Simulation summary

We ran r2SCAN on Al2NP (Pmn21) (-1% biaxial strain in the (001) plane) and found that its lattice parameter a is 3.390 Å, its cell length b is 6.109 Å, its lattice parameter c is 5.563 Å, its density ρ is 2.852 g/cc, its mean NN distance is 2.006 Å and its distance from nitrogen to the closest atom in its first coordination shell is 1.897 Å.